Q: What does r2SCAN give for Hf<sub>2</sub>B<sub>2</sub>O<sub>7</sub> (P-1)?
A: The energy of formation is -3.18 eV/atom.